Computed values

Compound; Space group; Case; Functional; Remark; Surface formation energy [J m⁻²]
CaLa2Te3; P-3m1; (10-10) surface, 7.8 Å film; PBEsol; -; 1.06
Ti2WNi; P4/mmm; (110) surface, 4.4 Å film; PBEsol; -; 2.39
Cu3Al(11-20) surface; P3m1; 4.0 Å thick; rev-vdW-DF2; doubtful: it includes the strain energy of another functional's geometry; 1.55
IrCo3(11-20) surface; P-6m2; 6.4 Å thick; MACE-MPA-0 (machine-learned potential); -; 2.48
Zr6C3O2(110) surface; C2/m; 9.4 Å thick; LDA; doubtful: it includes the strain energy of another functional's geometry; 2.95
BaIrGa2(10-10) surface; P63/mmc; 7.4 Å thick; SevenNet-l3i5 (machine-learned potential); -; 0.74
TlPbBr3(110) surface; Cmcm; 12.4 Å thick; r2SCAN; -; 0.20
SrScP(100) surface; P4/nmm; 4.2 Å thick; r²SCAN+SOC; -; 0.78
HfTa2Nb2(10-10) surface; R-3m; 10.9 Å thick; PET-MAD-S 1.6 (machine-learned potential); -; 2.54
Ba2Mg6In(100) surface; C2/m; 5.3 Å thick; HSE06; doubtful: it includes the strain energy of another functional's geometry; 0.50
GaAl4P4As(010) surface; Cm; 5.8 Å thick; TM; doubtful: it includes the strain energy of another functional's geometry; 1.02
ZrNbSb(100) surface; Pnma; 7.3 Å thick; r²SCAN+SOC; doubtful: it includes the strain energy of another functional's geometry; 2.17